First-principles data

ordered Al0.5Ga0.5N [P-4m2, No. 115], (3,3) superlattice; LAK; volume per atom: 11.1 Å³ per atom